Simulation summary

C4F6 [R-3m] (at a pressure of 1.5 GPa) was studied in DFT-LDA (remark: doubtful), where its hole effective mass (harmonic mean over directions) equals 6.256 m_0. Within optB88-vdW, MgIn2HfO6 [R-3] (under uniaxial strain of -1.5% in the [1-100] direction, other dimensions fixed) (remark: doubtful) is found to have a hole effective mass (harmonic mean over directions) of 1.605 m_0.